Calculated properties

Formula  Symmetry  Functional  Density [g/cm^3]  E_coh [eV/atom]
MgSc3GeN5  Pm  r²SCAN  4.23  5.59